First-principles data

compound; system; theory; remark; result
the reaction HCOOH* → HCOO* + H* on Ru(0001) precovered with 1.9 (Cp) per nm²; 1.59 nm² cell; optB88-vdW//rev-vdW-DF2; "the same calculation in rev-vdW-DF2 missed its lab check on clean surfaces' barriers; the clean surface's cell may differ in width"; ΔE_a,app (covered − clean), with gas-phase reference states -0.13 eV
HfF4 surface with (-111) orientation; ligand transfer F* + SiCl2(CH3)2 → Cl* + SiFCl(CH3)2, which hands Cl to a top Hf atom (originally bonded to 6 F), 1.78 nm² surface cell; rev-vdW-DF2//r2SCAN+rVV10; not checked against measurements; "energy of the deepest well located, relative to the separated reactants -0.75 eV; ΔE_r from the lowest-energy bound state found to the separated products 0.56 eV"
N_O defect near the interface of SiO2 with the polar faces of GaN; amorphous SiO2 on GaN(0001) (Ga face), interface no. 1, 0.7 Å from the interface into the SiO2, nearest neighbours 2 Ga + 1 Si; TASK; "one site in one model; the same calculation in HSE06 missed its lab check"; thermodynamic charge transition level ε(0/-1) referenced to the GaN valence band maximum 1.42 eV
bare Co(0001); ordered monolayer of the carboxylic acid C13H23F3O2 (R-COOH → RCOO* + ½ H2, R = 12,12,12-trifluorododecyl), 3.17 molecules per nm², 1 per cell; BEEF-vdW on rev-vdW-DF2 geometries; "not checked against measurements; uncertain by about 0.2 μB"; change in spin moment of the ferromagnetic slab upon adsorption 0.1 μB per molecule
an O vacancy in amorphous In-Ga-Zn oxide (In:Ga:Zn = 2:1:3); mean over sites; hybrid DFT (HSE06); "a learned potential made the glass; not checked against measurements; the RPA puts such levels lower in energy; leaves out sites that trap nothing, so probably too deep for the whole film; some of its traps are shallow in r2SCAN, and may ionise in a larger cell"; transition level ε(2+/0) measured down from the CBM -0.31 eV
one Sc atom on free-standing monolayer 1T-HfS2 with two S vacancies, one in each face and as close as they can be; where it lands; r2SCAN+rVV10; -; "Bader charge on the Sc atom 1.54 e; Sc magnetic moment (Hirshfeld) 0.17 μ_B; total magnetic moment 1 μ_B; shortest Sc-S distance 2.40 Å; shortest Sc-Hf distance 3.21 Å"
amorphous In-Ga-Zn oxide (In:Ga:Zn = 1:1:2); "O atom (bonded to 2 Ga and 1 Zn; 2.76 Å from the defect) at an O vacancy holding one H (charge -1; as H on metal; the missing O was bonded to 1 Ga and 2 Zn; nearest metals Zn at 1.6 Å, Ga at 1.7 Å, Zn at 2.1 Å, Zn at 3.2 Å and Ga at 3.3 Å)"; DFT (r2SCAN); "such values missed their lab check; a learned potential made the glass; it may ionize in a larger cell; metals trap two of the electrons, and in HSE06 such forms are almost never as stable as charge +1"; "¹⁷O QCC (C_Q) 4.33 MHz; asymmetry parameter of the nuclear quadrupole interaction 0.57"
Pt at the coincidence interface of Cu(111) with Ta-terminated WC-type TaN(0001); one solute atom per 0.66 nm², matched at 4:3 surface cells, rotated by 30°, TaN strained by -0.6% and -0.6%; DFT (r2SCAN); "not checked against measurements; an idealized interface, with no sites tried inside the TaN; the host has moments that may be an artifact; the conductor would break within itself first"; free-surface segregation energy of a solute from a substitutional site in bulk Cu to the TaN fracture surface (negative if bound) -0.97 eV
amorphous In-Ga-Zn oxide (In:Ga:Zn = 1:3:6); "In atom (bonded to 5 O; 2.55 Å from the defect) at interstitial H (charge -1; as a hydroxyl; nearest metals Zn at 2.4 Å, In at 2.6 Å, Ga at 2.6 Å, Ga at 2.6 Å and Zn at 2.7 Å)"; LAK on r2SCAN geometries; "such values missed their lab check, which had only other elements; a learned potential made the glass; metals trap two of the electrons, and in HSE06 such forms are almost never as stable as charge +1"; ¹¹⁵In NMR quadrupolar coupling parameter C_Q 147 MHz
the reaction AlH3(N(CH3)3)* → AlH3* + N(CH3)3* on Al/Ir-terminated IrAl(110) precovered with 2.9 CH2CHCH2 per nm²; 1.02 nm² cell; optB88-vdW//rev-vdW-DF2; "the same calculation in rev-vdW-DF2 missed its lab check on clean surfaces' barriers; a bond is so stretched that an adsorbate may be little more than its pieces; the barrier may be far too high, as the path may not begin at the reactant's lowest pose; only an estimate, as no saddle converged"; activation barrier relative to the adsorbed reactant 0.70 eV
polar orthorhombic (Pca21) Hf0.5Zr0.5O2 with Ge on 6.25% of the cation sites and Ce on 6.25% of the cation sites; stress-free, one quasi-random Hf14Zr14Ge2Ce2O64 cell; DFT (LDA); "not checked against measurements; uncertain, as one strain is very soft"; "bulk modulus (Voigt–Reuss–Hill average) 212 GPa; shear modulus G (VRH) 96 GPa"
oxidation of the Ge-Ge bond of cluster-model germanium, GeH2(OH)-GeH3, by H2O2 with added HF in water; stepwise oxidation mechanism, with 3 additional explicit waters, etchant as a preformed complex at 1 M; LC-ωPBE-D3(BJ)/SMD//B3LYP-D4; this method missed its lab check; "ΔG_RC relative to isolated reactants (T = 25 °C) 15.2 kJ mol⁻¹; G(adduct intermediate) − G(separated reactants) at 25 °C 24.2 kJ mol⁻¹; Gibbs energy of the second transition state relative to the separated reactants (Ge-F forms, Ge-O forms, Ge-Ge breaks, O-O breaks and H transfer, 25 °C) 148.5 kJ/mol; G(product complex) − G(separated reactants) at 25 °C -365.8 kJ mol⁻¹"